Cd3BeSeTe3 [No. 160] / SevenNet-0 (machine-learned potential) / lowest Γ-point phonon frequency excluding acoustic modes (imaginary reported as negative) 22.46 1/cm
half-Heusler PtMgSb, (110) in-plane biaxial strain of +1% / HSE06 hybrid DFT / lowest Γ-point phonon frequency excluding acoustic modes (imaginary reported as negative) 131.8 1/cm
CdSbO2Cl [No. 11] / SevenNet-0+D3(BJ) (machine-learned potential) / lowest Γ-point phonon frequency excluding acoustic modes (imaginary reported as negative) 67.07 1/cm
CdLi2SiSe3Te [No. 8] / HSE06 hybrid DFT / lowest Γ-point phonon frequency excluding acoustic modes (imaginary reported as negative) 51.60 1/cm